Calculated properties

a free-standing (010) film of 8 cation layers cut from polar orthorhombic (Pca21) HfO2, polar axis c, bare by r2SCAN+rVV10 (remark: this method missed its lab check) → surface relaxation of the metal-layer spacing d_1,2 compared with the bulk crystal (first layer outermost, mean of both surfaces) -3.4 %, surface relaxation of the metal-layer spacing d_2,3 compared with the bulk crystal (first layer outermost, mean of both surfaces) 0.2 %, surface relaxation of the metal-layer spacing d_3,4 compared with the bulk crystal (first layer outermost, mean of both surfaces) -0.4 %, surface relaxation of the metal-layer spacing d_4,5 compared with the bulk crystal (first layer outermost, mean of both surfaces) 0.1 %
substrate-free Hf0.5Zr0.5O2 film 5 cation layers thick, cut parallel to the (-111) plane of the monoclinic P21/c crystal, Hf/Zr/Hf/Zr plane sequence, 4 O replaced per side per 44 Å² cell, with 2 F for every O removed by r2SCAN+rVV10 (remark: not checked against measurements) → cation interlayer relaxation Δd_1,2 vs. bulk (counted from the higher-E_vac surface) 4.0 %, cation interlayer relaxation Δd_2,3 vs. bulk (counted from the higher-E_vac surface) 0.1 %, cation interlayer relaxation Δd_3,4 vs. bulk (counted from the higher-E_vac surface) 0.1 %, cation interlayer relaxation Δd_4,5 vs. bulk (counted from the higher-E_vac surface) 5.5 %
unsupported 8-cation-layer (110) slab cleaved from ferroelectric o-ZrO2 (Pca21), polar c axis, 1 × (3 O → 2 N) per 37 Å² cell on each surface by r2SCAN+rVV10 (remark: not checked against measurements) → surface relaxation of the metal-layer spacing d_1,2 compared with the bulk crystal (first layer outermost, mean of both surfaces) -15.4 %, surface relaxation of the metal-layer spacing d_2,3 compared with the bulk crystal (first layer outermost, mean of both surfaces) 2.6 %, surface relaxation of the metal-layer spacing d_3,4 compared with the bulk crystal (first layer outermost, mean of both surfaces) 0.8 %, surface relaxation of the metal-layer spacing d_4,5 compared with the bulk crystal (first layer outermost, mean of both surfaces) 0.0 %